DFT (r2SCAN) predicts that Co3TeSe2 [Pmmn, orthorhombic] (non-spin-polarized) has a calculated band-gap energy of 0.0 eV.